DFT results

r²SCAN+rVV10 predicts that lone palladium adatom on suspended monolayer graphene with a subnanometre pore of one missing C6 ring, its 6 rim atoms replaced by nitrogen (at its final position after adsorption) has a q_Bader(Pd) of 0.62 e and a shortest palladium–nitrogen distance of 2.16 angstrom.